Computed values

optB88-vdW//rev-vdW-DF2 predicts that CH3Br adsorbed on Mo(321) (remark: the same calculation in rev-vdW-DF2 missed its lab check) has an adsorbate binding energy (negative = attractive) of -1.05 eV and an energy of formation from CH₄(g), HBr(g) and H₂(g) of -0.32 eV.